First-principles data

A sheet of GaS (R3m) (1 layer) was studied in PET-MAD-S 1.6+D3(BJ) (machine-learned potential), where its energy of cleavage equals 0.3 J/m2. Within PBE, copper aluminum ditelluride (P3m1) is found to have a ΔHf of -0.2 eV/atom. A (110)-oriented surface of zinc-blende boron phosphide (F-43m) (20.8 Å thin film) was studied in rev-vdW-DF2, where its ionization energy equals 5.7 eV. Within PBEsol, a neutral Sr-site vacancy (V_{Sr}) (10-fold site) in Ca2Sr2Sb2O (Imm2) (supercell size: 35 atoms) (remark: doubtful: the moment doesn't fit the electron count, so bands are partly filled on this k-mesh) is found to have a net spin magnetization integrated over the cell of 0.744 Bohr magnetons and a largest on-site spin moment of 0.074 Bohr magnetons. A neutral Cu interstitial (Cu_{i}) in Ga3AlSb4 (P-43m) (32-atom supercell, referenced to the pure elements) was studied in optB88-vdW (remark: doubtful: it includes the strain energy of another functional's geometry), where its energy of formation equals 1.9 eV. Within PBE, a (010)-oriented surface of In3PAsSb (Cm) (8.7 Å thin film) (remark: doubtful: it includes the strain energy of another functional's geometry) is found to have a specific surface energy of 0.4 J/m2. A neutral Al vacancy (next to 4 P) in Al3P2As (P3m1) (24-atom cell, from the pure elements) was studied in SevenNet-0 (machine-learned potential), where its energy of formation equals 3.4 eV. Mo3NbCN3 (P3m1) was studied in rev-vdW-DF2, where its electronic DOS in a window of about ±0.4 eV centered on the Fermi energy equals 0.371 states/eV per atom.